Simulation summary

formula; space group; case; measured; functional; remark; result
MgCdS2(11-20) surface; R3m; 10.2 Å thin film; -; r²SCAN+D3(BJ)-ATM; -; E_vac − E_VBM 6.3 eV
Pd2NiAu3Sn6(1 1 0) surface; C2/m; 8.1 Å thin film; -; HSE06 hybrid DFT; -; E_vac − E_F 4.4 eV
TaNb5C6; P-3m1; Si_C (site 3 of 3), 1 out of 24; -; HSE06 hybrid DFT; -; density of states N(E) averaged over approximately E_F ± 0.4 eV 0.284 states/eV per atom
Co2AlGe2; P-3m1; -; -; PBEsol+DMFT; -; "maximum dynamically screened moment of a d shell in the paramagnetic state 0.045 μ_B; largest instantaneous d-shell magnetic moment 1.318 μ_B; quasiparticle mass enhancement 1.242"
MgNi2In4; R-3m; Co substituting for Ni, 1 in 8; -; r2SCAN meta-GGA; -; density of states N(E) averaged over approximately E_F ± 0.4 eV 0.500 states/eV per atom
RbGaCr2O8; C2/m; -; -; HSE06 hybrid DFT; -; "calculated largest E_g near the Fermi energy 3.902 eV; calculated energy separation between the highest filled and lowest empty states 3.902 eV"
HgZn5Se3Te3; Cm; -; -; r2SCAN meta-GGA; -; "lattice parameter a 15.63 Å; unit-cell parameter b 4.213 Å; lattice constant c 10.10 Å"
Ti6PtGe2; P-62m; (10-10) surface, 6.2 Å film; -; HSE06 hybrid DFT; doubtful: it includes the strain energy of another functional's geometry; γ_surf 2.3 J/m^2
alpha-cristobalite GeO2(1 0 1) surface; P4_12_12; 4.1 Å thin film; bulk GeO2 (rutile, P42/mnm): band gap = 4.68 eV; DFT (PBEsol); -; calculated E_g (direct) 3.606 eV
Nb4Rh5As5; C2; Ni_Rh (7-fold site), 1 out of 10; -; HSE06 hybrid DFT; -; "calculated largest E_g near the Fermi energy 1.438 eV; calculated energy separation between the highest filled and lowest empty states 0.000 eV"
Sc3ZrCo8; R3m; -; -; r²SCAN+rVV10; -; density of states N(E) averaged over approximately E_F ± 0.4 eV 1.247 states/eV per atom
trirutile NiTa2O6; -; Bi_Ta, 1 out of 8; -; r²SCAN+rVV10; -; ΔE_sub 8.0 eV